AuCu3Sn4 (Pmma), -1% biaxial strain in the (001) plane by PET-MAD-S 1.6 (machine-learned potential) -> energy relative to the unstrained cell 1.413 meV/atom, mean in-plane stress, positive in tension -1.076 GPa